Calculated properties

Within hybrid DFT (HSE06), a defect pair of a substitutional arsenic impurity and a silicon interstitial (As(Si)–Siᵢ) in diamond cubic Si in Fd-3m (lowest formation energy configuration for each q) is found to have a relaxation volume ΔV_rel of the +1 charge state, Fermi energy at the valence band edge of 17.1 Å³, a relaxation volume (charge state +1, electron reservoir at the CBM) of 14.2 Å³, a (dE_f/dε_∥)_min over orientations, (001) biaxial strain, tension positive, q = +1, EF = E_VBM of -166 meV/%, a max. slope of formation energy vs. (001) biaxial tensile strain across orientational variants of the defect, q = +1, EF = VBM of -113 meV/%, a rate of change of the formation energy with uniaxial-stress tensile strain along [110], q = +1, Fermi energy at the valence band edge, lowest value over orientations of -139 meV/% and a maximum strain derivative of the defect formation energy over orientations, uniaxial tension along [110], charge state +1, Fermi level at the VBM of -17 meV/%.